{"compound": "In2AlGaSbAs3", "space_group": "Cm", "method": "DFT-r2SCAN", "mean distance from Al to its 4 nearest neighbours [Å]": 2.543, "mean distance from Ga to its 4 nearest neighbours [Å]": 2.507}
{"compound": "AlGaAsSb", "space_group": "Cc", "method": "DFT-HSE06", "mean distance from Al to its 4 nearest neighbours [Å]": 2.566, "mean distance from Ga to its 4 nearest neighbours [Å]": 2.563}
{"compound": "InGaAlBSb₄", "space_group": "Pm", "method": "DFT-r2SCAN", "mean distance from Al to its 4 nearest neighbours [Å]": 2.640, "mean distance from B to its 4 nearest neighbours [Å]": 2.429}
{"compound": "AlGaN₂", "space_group": "Cmmm", "method": "DFT-HSE06", "mean distance from Al to its 4 nearest neighbours [Å]": 1.889}